{"compound": "ScNb2Al", "space_group": "P4/mmm", "system": "Ti substituting for Sc, 1 in 8", "method": "DFT-HSE06", "density of states within about 0.4 eV of the Fermi level [states/eV per atom]": 0.632}
{"compound": "FeCo₃PtNi₃", "space_group": "No. 166", "system": "Zn_Fe, 1-in-4 replacement", "method": "DFT-HSE06", "density of states within about 0.4 eV of the Fermi level [states/eV per atom]": 0.284, "spin polarisation near the Fermi level [%]": -35.02, "net spin moment of the cell [μB]": 44.78, "largest spin moment on one atom [μB]": 3.370}